Computed values

Task: estimate the HSE result for W₂MoNi (No. 123).
Answer: Debye temperature ΘD from the average sound velocity 272.6 K

Task: estimate the HSE result for Pb3GeS3Se (R3m).
Answer: theoretical density 7.046 g/cm³, mean NN distance 2.855 Å, a 4.143 Å, c lattice constant 41.36 Å and mean bond length between the Ge site and its 6 nearest neighbours 2.801 Å